Simulation summary

With HSE06 ΔSCF on r2SCAN+rVV10 geometries, we obtain for a surface Hf atom (bonded to 6 O, and to Cl of the adsorbate; 1.8 Å below the adsorbate-free surface's top heavy atom) beside intact adsorbed SiMe2Cl2 on OH-terminated m-HfO₂(-111) (terminal OH: 2.3 nm⁻², bridging OH: 2.3 nm⁻²) (surface concentration Γ = 0.76 nm⁻²) (remark: its lab check passed, but had no case like this; partly dissociated, with a bond stretched by over 18%; at best metastable, as a reacted form is lower; less sure for a transition metal in a compound) a Hf 4f7/2 binding energy shift relative to the substrate peak of 0.09 eV.